Crystal & Space group & System & Method & Result \\
\hline
MnSb & - & thin (11-20)-oriented layer, ~8 Å thick, outermost Mn replaced by Ti & PBEsol & mean NN distance 2.681 Å; thickness between the outermost atoms 6.228 Å; nearest-neighbour distance from a substitution site to the rest of the slab 2.715 Å \\
(11-20)-oriented trigonal AlCu₂Ni surface & P3m1 & 6.7 Å thick film & PBE & mean NN distance 2.436 Å; film thickness (nucleus to nucleus) 5.782 Å; closest atom–atom distance 2.348 Å \\
CuGaS2 & P3m1 & (11-20) surface, 7.6 Å film & PBE & mean NN distance 2.258 Å; film thickness (nucleus to nucleus) 6.520 Å; closest atom–atom distance 2.172 Å \\
(0 1 0)-oriented monoclinic ordered Si₁.₅Ge₀.₅C surface & Cc & 15.1 Å thick film & PBEsol & mean NN distance 1.958 Å; film thickness (nucleus to nucleus) 14.59 Å; closest atom–atom distance 1.783 Å \\
1T-PtSe₂ & P-3m1 & 2D sheet, number of layers: 2 & r2SCAN+D3(BJ) & mean NN distance 2.508 Å; thickness between the outermost atoms 8.024 Å; mean interlayer spacing ⟨d⟩ 5.389 Å \\
(0001)-oriented hexagonal SnCu₃ surface & P6₃/mmc & 6.4 Å thick film & r²SCAN & mean NN distance 2.620 Å; film thickness (nucleus to nucleus) 4.796 Å; closest atom–atom distance 2.573 Å \\
(11-20)-oriented A7 Sb surface & - & 13.1 Å thick film & PBE & mean NN distance 2.882 Å; film thickness (nucleus to nucleus) 10.72 Å; closest atom–atom distance 2.851 Å \\
(1 0 0)-oriented tetragonal ordered Sn₀.₅Si₀.₅O₂ surface & I-4 & 10.5 Å thick film & PBEsol & mean NN distance 1.696 Å; film thickness (nucleus to nucleus) 7.112 Å; closest atom–atom distance 1.611 Å \\
trigonal ordered GaSe₀.₅S₀.₅ & P3m1 & 2D sheet, number of layers: 4 & r2SCAN+D3(BJ) & mean NN distance 2.392 Å; thickness between the outermost atoms 28.34 Å; mean interlayer spacing ⟨d⟩ 7.892 Å \\
(1 0 0)-oriented monoclinic Al₂Ga₂P₃Cl₃ surface & C2 & 15.4 Å thick film & PBEsol & mean NN distance 2.349 Å; film thickness (nucleus to nucleus) 14.06 Å; closest atom–atom distance 2.275 Å \\
(0 0 1)-oriented rocksalt ZnO surface & - & 10.7 Å thick film & PBEsol & mean NN distance 2.124 Å; film thickness (nucleus to nucleus) 8.580 Å; closest atom–atom distance 2.107 Å \\
rhombohedral BiSbSTe₂ & R3m & 2D sheet, number of layers: 3 & PBE+D3(BJ) & mean NN distance 2.925 Å; thickness between the outermost atoms 26.62 Å; mean interlayer spacing ⟨d⟩ 9.707 Å \\
InGaNAs & P3m1 & (11-20) surface, 5.6 Å film & PBE & mean NN distance 2.170 Å; film thickness (nucleus to nucleus) 4.792 Å; closest atom–atom distance 1.913 Å \\
(10-10)-oriented hcp Zn surface & P6₃/mmc & 11.4 Å thick film & PBE & mean NN distance 2.626 Å; film thickness (nucleus to nucleus) 9.419 Å; closest atom–atom distance 2.626 Å \\
CrB & - & thin (001)-oriented layer, ~9 Å thick, outermost Cr replaced by W & PBEsol & mean NN distance 1.961 Å; thickness between the outermost atoms 7.397 Å; nearest-neighbour distance from a substitution site to the rest of the slab 2.185 Å \\
(1 1 0)-oriented tetragonal WGeSi surface & I4mm & 11.5 Å thick film & PBEsol & mean NN distance 2.551 Å; film thickness (nucleus to nucleus) 9.572 Å; closest atom–atom distance 2.483 Å \\